Simulation summary

CuAu-ordered GaAlAs2 in P-4m2, Zr on Al's site, an ordered alloy | DD-RSH-CAM (remark: this method missed its lab check on levels) | zero phonon line (hole capture at charge 0) 1.28 eV | relaxation energy (hole capture at charge 0) 0.11 eV | emission peak if radiative (hole capture at charge 0) 1.17 eV | emission width at 300 K (hole capture at charge 0) 0.18 eV
alpha-quartz GeO2 in P3121, Ga on Ge's site | DD-RSH-CAM (remark: this method missed its lab check on levels) | zero phonon line (electron capture at charge 0) 5.08 eV | relaxation energy (electron capture at charge 0) 1.66 eV | mean phonon energy (electron capture at charge 0) 62 meV | lower bound on the Huang Rhys factor (electron capture at charge 0) 26.8 | classical barrier to nonradiative capture (electron capture at charge 0) 1.77 eV | emission peak if radiative (electron capture at charge 0) 3.42 eV
ZrO2 in Pca21, Na on Zr's site | r²SCAN with HSE06 band edges | zero phonon line (electron capture at charge -1) 3.96 eV | relaxation energy (electron capture at charge -1) 3.73 eV | mean phonon energy (electron capture at charge -1) 48 meV | lower bound on the Huang Rhys factor (electron capture at charge -1) 78.2 | classical barrier to nonradiative capture (electron capture at charge -1) 0.00 eV
ferroelectric orthorhombic hafnia, Mo interstitial defect | r²SCAN with HSE06 band edges (remark: a lower state may be missing) | zero phonon line (hole capture at charge +1) 3.30 eV | relaxation energy (hole capture at charge +1) 0.88 eV | mean phonon energy (hole capture at charge +1) 59 meV | classical barrier to nonradiative capture (hole capture at charge +1) 1.67 eV | emission width at 300 K (hole capture at charge +1) 0.59 eV
2H-tungsten diselenide, Fe interstitial defect | DD-RSH-CAM (remark: a lower state may be missing; this method missed its lab check on levels) | zero phonon line (hole capture at charge +1) 0.78 eV | relaxation energy (hole capture at charge +1) 0.04 eV | emission peak if radiative (hole capture at charge +1) 0.74 eV | emission width at 300 K (hole capture at charge +1) 0.10 eV
cubic boron nitride, Na interstitial defect | DD-RSH-CAM (remark: the carriers may be the host's own; a lower state may be missing; this method missed its lab check on levels) | zero phonon line (hole capture at charge 0) 5.27 eV | relaxation energy (hole capture at charge 0) 1.64 eV | mean phonon energy (hole capture at charge 0) 84 meV | lower bound on the Huang Rhys factor (hole capture at charge 0) 19.4 | classical barrier to nonradiative capture (hole capture at charge 0) 2.01 eV | emission peak if radiative (hole capture at charge 0) 3.63 eV
YAG (Y3Al5O12) in Ia-3d, La on Al's site, on the 16a site with 6 O neighbours at a mean 1.92 Å | DD-RSH-CAM (remark: the carriers may be the host's own) | zero phonon line (electron capture at charge +1) 6.51 eV | relaxation energy (electron capture at charge +1) 1.79 eV | mean phonon energy (electron capture at charge +1) 64 meV | lower bound on the Huang Rhys factor (electron capture at charge +1) 28.0 | classical barrier to nonradiative capture (electron capture at charge +1) 3.09 eV | emission peak if radiative (electron capture at charge +1) 4.71 eV
beta-silicon carbide, B interstitial defect | r²SCAN with HSE06 band edges (remark: a lower state may be missing; an unsure finite-size correction) | zero phonon line (hole capture at charge +2) 1.39 eV | relaxation energy (hole capture at charge +2) 0.74 eV | mean phonon energy (hole capture at charge +2) 68 meV | lower bound on the Huang Rhys factor (hole capture at charge +2) 10.9 | classical barrier to nonradiative capture (hole capture at charge +2) 0.14 eV | emission width at 300 K (hole capture at charge +2) 0.57 eV
2H-MoS2 in P63/mmc, Ge on Mo's site | DD-RSH-CAM | zero phonon line (hole capture at charge -2) 0.83 eV | relaxation energy (hole capture at charge -2) 0.05 eV | emission peak if radiative (hole capture at charge -2) 0.79 eV | emission width at 300 K (hole capture at charge -2) 0.11 eV
boron carbide in #8, C-site H, Wyckoff 2a site, 4-fold coordinated by B, mean neighbour distance 1.56 Å | DD-RSH-CAM (remark: this method missed its lab check on levels) | zero phonon line (electron capture at charge 0) 2.98 eV | relaxation energy (electron capture at charge 0) 0.59 eV | mean phonon energy (electron capture at charge 0) 86 meV | lower bound on the Huang Rhys factor (electron capture at charge 0) 6.8 | classical barrier to nonradiative capture (electron capture at charge 0) 2.45 eV | emission peak if radiative (electron capture at charge 0) 2.40 eV
rutile magnesium fluoride in #136, F-site As | DD-RSH-CAM | zero phonon line (electron capture at charge +3) 7.53 eV | relaxation energy (electron capture at charge +3) 1.82 eV | emission peak if radiative (electron capture at charge +3) 5.72 eV | emission width at 300 K (electron capture at charge +3) 0.85 eV
B-niobium(V) oxide in #15, Nb-site Zr | DD-RSH-CAM (remark: this method missed its lab check on levels) | zero phonon line (electron capture at charge 0) 3.25 eV | relaxation energy (electron capture at charge 0) 1.67 eV | mean phonon energy (electron capture at charge 0) 55 meV | lower bound on the Huang Rhys factor (electron capture at charge 0) 30.2 | classical barrier to nonradiative capture (electron capture at charge 0) 0.38 eV | emission peak if radiative (electron capture at charge 0) 1.58 eV